DFT results

BiGaO3 (space group P1) / DFT-r2SCAN / formation enthalpy -1.7 eV atom⁻¹
MgAlPO (space group No. 33) / r2SCAN+rVV10 / formation enthalpy -1.8 eV atom⁻¹
Ru$_{7}$C (space group No. 187) / DFT-r2SCAN / formation enthalpy 0.2 eV atom⁻¹
FeAl (space group No. 123) / r2SCAN+rVV10 / formation enthalpy -0.2 eV atom⁻¹ [measured: FeAl (B2, Pm-3m): formation enthalpy = -12.2 kcal/mol]
ZrB8 (space group C2/m) / DFT-r2SCAN / formation enthalpy -0.2 eV atom⁻¹
Ti$_{2}$MoFe$_{6}$ (space group No. 189) / DFT-r2SCAN / formation enthalpy -0.1 eV atom⁻¹
LaCu$_{3}$AlTc$_{3}$O$_{12}$ (space group No. 11) / r2SCAN+U / formation enthalpy -2.0 eV atom⁻¹
InSbSiSe5 (space group P3m1) / r2SCAN+rVV10 / formation enthalpy -0.3 eV atom⁻¹
CaCd$_{7}$Al$_{4}$As$_{4}$S$_{8}$ (space group No. 160) / r2SCAN+rVV10 / formation enthalpy -0.9 eV atom⁻¹
Ti3SiO6 (space group P212121) / r2SCAN+U / formation enthalpy -3.0 eV atom⁻¹
GaGe$_{3}$N$_{5}$ (space group No. 62) / DFT-r2SCAN / formation enthalpy -0.2 eV atom⁻¹
Mn$_{7}$Co$_{11}$C$_{2}$ (space group No. 84) / DFT-r2SCAN / formation enthalpy 0.0 eV atom⁻¹
CaZrSe$_{3}$ (space group No. 11) / DFT-r2SCAN / formation enthalpy -1.8 eV atom⁻¹
InW$_{2}$N$_{5}$ (space group No. 10) / DFT-r2SCAN / formation enthalpy -0.3 eV atom⁻¹
La$_{2}$YRhO$_{6}$ (space group No. 14) / DFT-r2SCAN / formation enthalpy -3.1 eV atom⁻¹
GeTcO$_{4}$ (space group No. 13) / DFT-r2SCAN / formation enthalpy -1.7 eV atom⁻¹